At the r2SCAN level, the Mössbauer signal from 193Ir nuclei in tetragonal La2IrAuC (space group P4/mmm) shows an Ir IS vs. Ir metal of 1.68 mm/s.
According to r2SCAN, Ca2MgAg3Al4 (space group P-4m2) has a cell volume per atom of 21.2 Å3/atom.
At the r2SCAN level, tetragonal Li4RhH4 (space group I4/m) shows an electronic density of states at the Fermi level N(E_F) of 0.13 per eV per atom.
According to r2SCAN, monoclinic YZrAu (space group P21/m) has a NN Zr–Au separation of 2.77 Å and a NN Y–Au separation of 3.04 Å.
According to r2SCAN, orthorhombic CaAg2Ga6 (space group Immm) has a Re ε_r at 633 nm wavelength of -4.4 and an imaginary part of the dielectric function at 633 nm of 31.
At the r2SCAN level, monoclinic Hf2Zr3Co2 (space group C2/m) shows an electric field gradient V_zz at Hf of -6.97 ×10²¹ V/m², a quadrupole asymmetry parameter for hafnium of 0.30, an abs(C_Q) for Hf of 568 MHz, a highest nuclear quadrupole resonance frequency of hafnium of 121 MHz, an electric field gradient V_zz at Co of 6.52 ×10²¹ V/m² and a quadrupole asymmetry parameter for cobalt of 0.36.
At the r2SCAN shifted to the HSE06 gap level, trigonal In2SiF6 (space group P-3m1) shows an ordinary refractive index at 589 nm of 1.84 and an index of refraction for c-polarized light (589 nm) of 1.82.
According to r2SCAN+rVV10, monoclinic AuAsTe (space group Cm) has a computed band gap with SOC of 0.00 eV.
At the r2SCAN level, tetragonal YFe2Si2B (space group P4/mmm) shows an interband ε_2 at 3 eV of 14 and an interband ε_2 at 5 eV of 11.
According to r2SCAN, rhombohedral Mg2PdCu2 (space group R-3m) has a bulk resistivity times mean free path along the axis where the product is largest of 14.9 ×10⁻¹⁶ Ω m².
At the r2SCAN+U level, trigonal NiGaTeO6 (space group P-31c) shows a Ni 3d electron count per atom (filled states) of 8.1, an occupied Ni 3d band center relative to the valence band maximum of -2.59 eV, a Ga 4s electron count per atom (filled states) of 0.5, an occupied Ga 4s band center relative to the valence band maximum of -6.04 eV, a Ga 4p electron count per atom (filled states) of 0.7 and an occupied Ga 4p band center relative to the valence band maximum of -4.07 eV.
At the r2SCAN level, Dy11In6Si4 (space group I4/mmm) shows an average QTAIM charge of Dy of 1.42 e, an average QTAIM charge of In of -1.23 e and an average QTAIM charge of Si of -2.06 e.
At the r2SCAN shifted to the HSE06 gap level, tetragonal PtSO4 (space group P42/m) shows an absorption threshold for vertical transitions at α = 1 μm⁻¹ of 4.39 eV, a computed optical absorption onset relative to E_g of 0.28 eV, an absorption threshold for vertical transitions at α = 10 μm⁻¹ of 4.43 eV, a direct-transition absorption coefficient α(589 nm) of 0.00 per μm and a limiting efficiency of a 0.5-micrometre-thick solar cell based on the direct absorption spectrum of 0.0 %.
At the r2SCAN level, orthorhombic BaMgAuAl2 (space group Imm2) shows a Re ε_r at 633 nm wavelength of -3.8 and an imaginary part of the dielectric function at 633 nm of 23.
According to HSE06, rhombohedral Fr3Rb2AuSb2 (space group R-3m) has a computed bandgap energy of 1.31 eV.
At the HSE06 level, K3CrO4 (space group Fmm2) shows a computed bandgap energy of 2.51 eV.